First-principles data

1. trigonal WTiS2Se2 (P3m1): PBE+D3(BJ) ρ_calc 6.579 g/cm^3, average nearest-neighbour interatomic distance 2.453 Å, lattice parameter a 3.285 Å, lattice parameter c 12.26 Å, average of the 6 shortest interatomic distances from the Ti site 2.471 Å